First-principles data

Calculations on an N atom (bonded to 3 Si, and to Hf of the surface) of intact adsorbed trisilylamine on hydroxylated m-HfO₂(-111) slab with 2.3 singly coordinated and 2.3 bridge-bonded OH groups per nm² of surface (coverage 0.76 per nm²) with r2SCAN+rVV10 yield a minimum N–Si bond length of 1.76 Å, a maximum bond distance r_max(N–Si) of 1.90 Å, a N–Hf(surf) bond length of 2.43 Å and a height relative to the topmost heavy atom of the surface before adsorption of 0.6 Å.